DFT results

compound & space group & system & theory & remark & isotropic hyperfine constant a(⁷Li) [MHz] & lithium-7 axial hyperfine parameter (A∥ − a_iso)/2 [MHz] & ⁷Li quadrupole coupling constant (QCC) [MHz] & net spin within the atom's Voronoi cell [electrons] \\
\hline
wurtzite GaN & P63mc & Li on Ga's site, charge -1, spin 1/2, about C3v symmetry, nucleus: Li with 3 N at 1.96 Å, part of the defect, 2.45 Å from the atom with the most spin & PBEsol on HSE06 geometries & - & -0.29 & 1.47 & -0.33 & 0.015 \\
monoclinic Ga1 In1 O4 Zn1 & P2/m, no. 10 & N on the O site neighboring Li on the Zn site, Ga and Zn ordered in rows, charge -1, spin 1/2, on the O site with 2 Ga and 2 Zn at a mean 2.03 Å, about Cs symmetry, nucleus: Li with 4 O at 1.89 to 2.03 Å, part of the defect, 2.57 Å from the atom with the most spin & DD-PBE0 on HSE06 geometries & - & -0.79 & 2.05 & 0.07 & 0.010 \\
bixbyite In2O3 & - & Li on the In site, charge -1, spin 1/2, on the In site with 6 O at a mean 2.19 Å, about C1 symmetry, nucleus: Li with 3 O at 1.92 to 2.33 Å, part of the defect, 2.78 Å from the atom with the most spin & DD-PBE0 on HSE06 geometries & this charge is never the stable one & -1.81 & 1.35 & -0.14 & -0.001 \\